Computed values

We ran harmonic transition-state theory on RPBE//rev-vdW-DF2 on the surface reaction Al(CH3)2Cl* → Al(CH3)2* + Cl* over NiAl(110) (Al/Ni termination) at an iPr-dad coverage of 1.2 per nm² (1.64 nm² cell, iPr-dad: 1,4-diisopropyl-1,4-diazabutadiene) (remark: the saddle has no imaginary mode on a rigid slab; may be too fast, as any rise to the separated fragments isn't counted) and found that its log10 of the reaction probability per collision from the gas (300 °C, if the layer doesn't block it) is -8.0.